r2SCAN+rVV10 run on trigonal Co₂SbO₆ (#162), (21̄1̄2) face finished: work function = 6.03 eV
r2SCAN run on orthorhombic Ca₃Au₃In (#62), (301) face finished: work function = 3.18 eV
r2SCAN run on orthorhombic BaPdBi (#62), (101) face finished: work function = 2.18 eV
r2SCAN run on ZrBeB (P-6m2), (11-22) surface finished: work function = 3.95 eV
r2SCAN run on tetragonal ThPt₂Ge₂ (#129), (102) face finished: work function = 4.16 eV
r2SCAN+rVV10 run on monoclinic Ti₅Bi (#11), (401̄) face finished: work function = 3.70 eV
r2SCAN run on cubic Mn₂FeCo (#216), (210) face finished: work function = 4.08 eV
RPBE run on hexagonal ZrMn₆Sn₆ (#191), (101̄1) face finished: work function = 4.24 eV
r2SCAN run on tetragonal NbPd₆In (#123), (112) face finished: work function = 4.83 eV
r2SCAN run on orthorhombic ZrRhCu (#63), (130) face finished: work function = 3.98 eV
r2SCAN run on tetragonal Co₁₄Pd (#136), (001) face finished: work function = 4.50 eV
PBEsol run on orthorhombic Sr₂CuGeSi₂ (#69), (011) face finished: work function = 2.48 eV
r2SCAN run on tetragonal Zr₂MoSi₂ (#127), (221) face finished: work function = 4.05 eV
r2SCAN run on orthorhombic MoZn₅ (#71), (103) face finished: work function = 4.46 eV
r2SCAN run on trigonal MgAl₂Ge₂ (#164), (0001) face finished: work function = 2.82 eV
r2SCAN+rVV10 run on B2 ruthenium monosilicide, (211) face finished: work function = 4.91 eV
r2SCAN run on hexagonal Zr₂Te (#194), (0001) face finished: work function = 4.79 eV
r2SCAN run on CaPd2In (P63/mmc), (0001) surface finished: work function = 2.37 eV
r2SCAN run on hexagonal Hf₄AlC₂N (#194), (101̄0) face finished: work function = 3.49 eV
r2SCAN run on orthorhombic Ni₄Pb₃Sn (#59), (112) face, spin polarisation off finished: work function = 4.13 eV
r2SCAN+rVV10 run on orthorhombic BaCaZn (#63), (010) face finished: work function = 2.41 eV
r2SCAN+rVV10 run on rhombohedral Lu₃Pt₄ (#148), (101̄0) face finished: work function = 3.65 eV
r2SCAN run on monoclinic Li₂Mg₆Al (#12), (001) face finished: work function = 3.86 eV
r2SCAN run on orthorhombic V₂B₃ (#63), (170) face finished: work function = 4.70 eV
r2SCAN+D4 run on rhombohedral PtTe (#166), (0001) face finished: work function = 4.72 eV
r2SCAN run on monoclinic Hf₂ZrO (#9), (010) face finished: work function = 3.68 eV
r2SCAN run on monoclinic V₅C₂ (#12), (111) face finished: work function = 3.91 eV
r2SCAN run on monoclinic Pr₂IrSi₂ (#12), (201̄) face finished: work function = 2.38 eV
r2SCAN run on antiperovskite Eu₃PbO, (100) face finished: work function = 2.27 eV
r2SCAN run on ThFe3Al2 (P6/mmm), (21-30) surface finished: work function = 3.63 eV
r2SCAN+rVV10 run on tetragonal Ca₂Au₂Bi (#127), (201) face finished: work function = 3.55 eV
r2SCAN run on hexagonal Nb₂FeCo₃ (#194), (112̄2) face finished: work function = 4.29 eV